- bilayer of WSSe (S-W-Se from the bottom) on WSSe (Se-W-S from the bottom) midway between AbA BcB and AbA CaC stacking, under a normal load of 4 GPa, stacking sequence read from the bottom, uppercase = anion: rev-vdW-DF2 (remark: not checked against measurements; sensitive to the choice of valence shells) energy (enthalpy) difference with respect to the AbA BcB configuration 40.35 meV per unit cell, interlayer spacing d (between the facing atomic planes) 2.789 Å